| formula | space group | system | theory | result |
|---|---|---|---|---|
| MnTi3N4 | P4/mmm | - | DFT-r2SCAN | compression modulus 262 GPa |
| BeCa₂Sb₂ | I4̄2d | - | r2SCAN+rVV10 | net magnetization 0.00 μ_B/atom |
| CoScC₂ | Amm2 | - | DFT-r2SCAN | ρ 5.10 g/cm^3; ΔE vs. competing phases 2 meV atom⁻¹; cohesive energy 6.35 eV atom⁻¹; Fermi-level density of states 0.36 per eV per atom |
| Pt₂PdCo(221) | P4/mmm | - | DFT-r2SCAN | vacuum work function 4.96 eV |
| Al₄LiCsSb₂Te₄ | P1 | - | optB86b-vdW | ρ 4.35 g/cm^3; ΔE vs. competing phases 22 meV atom⁻¹ |
| AgTi₂C | P4/nmm | - | DFT-r2SCAN | net magnetization 0.00 μ_B/atom |
| MnLi₁₇N₆ | Immm | - | DFT-r2SCAN | largest local moment 3.18 μ_B; saturation magnetization 0.00 T; energy gain of the FM state over the most stable alternative spin configuration -6 meV per magnetic atom |
| Ni₉Pa₂P | Immm | compare: mixture | LDA against the same mixture relaxed again | formation energy with respect to competing phases (LDA) -12 meV atom⁻¹ |
| CrMn₂SbO₆ | R3 | - | r2SCAN+U | elastic shear modulus 60 GPa; Young's modulus 160 GPa |
| SnCaSe₂ | I4₁/amd | start: HSE06 | G0W0@HSE06 | smallest direct quasiparticle gap from G0W0 on top of HSE06 1.22 eV; minimum direct gap minus fundamental gap (G0W0 on HSE06) 0.03 eV |
| FeOs₂Sb | Fm3̄m | - | DFT-r2SCAN | ΔH_f 0.39 eV atom⁻¹ |
| Hf₅Si₃B | P6₃/mcm | - | DFT-r2SCAN | elastic shear modulus 111 GPa; Young's modulus 270 GPa |